| crystal | system | method | remark | substitution energy [eV] |
|---|---|---|---|---|
| A15 Mo3Ir | Ce_Mo center, 1-in-24 replacement | DFT-HSE06 | doubtful: it includes the strain energy of another functional's geometry | 0.7 |